DFT results

## H-substituted Al3Ta(110) (Al-terminated, one Al → H, site depth 1.1 Å), H sits at the side of the vacancy, whose formation is included
rev-vdW-DF2 results
Δz of H from the topmost clean-surface atoms (positive outward): -0.17 Å
H displacement from the ideal lattice site: 1.47 Å
distance between H and the closest Ta atom: 1.89 Å
distance between H and the closest Al atom: 2.04 Å
H Bader charge: -0.67 e
largest host-lattice atomic displacement u_max: 0.15 Å